Q: What does HSEsol give for ordered In₀.₈₇₅Ga₀.₁₂₅AsS₄ (I4̄)?
A: The volume is 25.1 Å³ per atom.

Task: estimate the r2SCAN+U result for ilmenite-type manganese(II) titanate(011̄2) (on: cation).
Answer: adsorption energy of CO on a metal or metalloid ion -0.42 eV, adsorption energy of H2O on a metal or metalloid ion -1.06 eV and adsorption energy of CO on a metal or metalloid ion less that of H2O 0.64 eV